Calculated properties

compound & system & method & ZPE correction [eV] \\
\hline
gaseous C2F5CH2OH⁻ & doublet, in loosely held pieces, anion of: 2,2,3,3,3-pentafluoro-1-propanol & ωB97X-D3(BJ) & 1.695 \\